First-principles data

Co₂Ni₃Cu in P-3m1
functional: PBEsol
lowest optical phonon at the zone centre (negative if imaginary): 120.2 cm⁻¹

ordered HfTaS₂.₅Se₁.₅ in P3m1, v_Se⁰ defect (site 1 of 3), simulation box of 36 atoms
functional: r2SCAN+D3(BJ)
remark: doubtful: the cell's symmetry or starting geometry may have kept it from a lower structure
density of states within about 0.4 eV of the Fermi level: 0.469 states/eV per atom

MgPd₃O₆ in Cmmm
functional: PBEsol
theoretical widest gap near the Fermi level: 0.331 eV
theoretical gap between filled and empty levels: 0.331 eV

β-WB in Cmcm, (100) surface, 7.9 Å film
functional: r2SCAN+rVV10
theoretical band gap: 0.0 eV
measured: bulk WB (β, orthorhombic Bf CrB-type, Cmcm): band gap 0 eV (metallic, no gap)

Ir₂CoGa₄ in R-3m, Co_Ga⁰ defect (13-fold site), simulation box of 28 atoms
functional: r2SCAN
density of states within about 0.4 eV of the Fermi level: 0.432 states/eV per atom
spin polarisation near the Fermi level: -36.77 %
net spin moment of the cell: 7.337 μB
largest spin moment on one atom: 2.117 μB

hexagonal perovskite Ba₅Nb₄O₁₅, Pd_Nb defect (3-fold site), 1-in-4 replacement
functional: r2SCAN
lattice constant a: 5.777 Å
lattice constant c: 11.81 Å
mean distance from the doped site to its 3 nearest neighbours: 1.907 Å
change in volume per atom: -1.209 %

Rb2LiMnH6 in P-3m1
functional: HSE06
largest spin moment on one atom: 1.764 μB

CuI2Br in P21/m
functional: PBEsol
hole mass (harmonic mean over directions): 1.258 m_e
shear modulus (Hill average): 9.29 GPa
Young's modulus (Hill average): 23.57 GPa
Poisson's ratio (Hill average): 0.268
longitudinal speed of sound in a polycrystal: 2.357 km/s
transverse speed of sound in a polycrystal: 1.326 km/s